At the r²SCAN level, SiC [P3] shows a formation energy of -0.27 eV/atom. In experiments on SiC (cubic, beta, F-43m), the formation enthalpy is -65.3 kJ/mol (298.15 K). At the r²SCAN level, V4KS8 [R3m] shows a formation energy of -1.17 eV/atom. At the r2SCAN+U level, MnCaGeO4 [P21/c] shows a formation energy of -2.41 eV/atom. At the r2SCAN+rVV10 level, In2ZnGeN4 [I-42m] shows a formation energy of -0.23 eV/atom. At the r²SCAN level, Pd3CoFe2 [P4/mmm] shows a formation energy of -0.13 eV/atom. At the r²SCAN level, Ti4Ge4BiSb3 [P4/nmm] shows a formation energy of -0.40 eV/atom. According to r²SCAN, Ni2AlP [P21/c] has a formation energy of -0.56 eV/atom. According to HSE, IrScLiSb [F-43m] has a formation energy of -0.96 eV/atom. According to r²SCAN, Hf4Tl2C3 [R-3m] (no spin) has a formation energy of -0.77 eV/atom. According to r2SCAN+rVV10, AuBaC6 [R-3m] has a formation energy of -0.22 eV/atom. At the r2SCAN+rVV10 level, GaAcLaN3 [C2/c] shows a formation energy of -1.28 eV/atom. At the r²SCAN level, ScC [Pnma] shows a formation energy of -0.59 eV/atom. At the r2SCANh level, NbCrO4 [Pbcn] shows a formation energy of -2.76 eV/atom. According to HSE, YbAlV2O8 [C2/m] has a formation energy of -2.81 eV/atom. At the r²SCAN level, RaTaO3 [Pm-3m] shows a formation energy of -3.03 eV/atom. According to r2SCAN+U, Mo3O8 [P21] has a formation energy of -1.94 eV/atom.